First-principles data

boron arsenide, isolated sheet by GGA-PBE → ionisation energy 4.91 eV